Calculated properties

formula  system  theory  remark  energy of the transition state relative to the neutral site alone and a free H atom [eV]
O vacancy near the interface between monoclinic HfO₂(001) and amorphous SiO₂, HfO₂ on top  2.2 Å into the amorphous SiO2 from interface 1, total charge 0, reaction: among the atoms of Si-Si + a free H atom, a step that breaks Si-Si and Si-O and forms Si-H  r2SCAN+rVV10  one path at one site in one model; a more direct path may be much lower; not checked against measurements  -0.10
near-interface oxygen vacancy in a-SiO₂/a-InGaZnO₄  5.9 Å into the amorphous SiO2 from interface 2, total charge 0, reaction: Si-Si + a free H atom → Si• + H-Si, or a bridge of H  RPBE  one path at one site in one model; not checked against measurements  0.21
an O vacancy near the interface of Si4O5N2 on Si(001)  4.7 Å into the amorphous Si4O5N2 from interface 1, total charge 0, reaction: among the atoms of Si-Si + a free H atom, a step that forms Si-H  HSE06 hybrid DFT  one path at one site in one model; a more direct path may be much lower; a doubtful saddle; no saddle lies above both ends; not checked against measurements  0.06
an O vacancy near the interface of orthorhombic Hf0.5Zr0.5O2(100) on amorphous SiO2  1.8 Å into the amorphous SiO2 from interface 1, total charge 0, reaction: Si-Si + a free H atom → Si• + H-Si, or a bridge of H  r2SCAN meta-GGA  one path at one site in one model; an end point may not be fully relaxed; may include a change elsewhere in the stack; more than one step, with one saddle converged; not checked against measurements  -0.01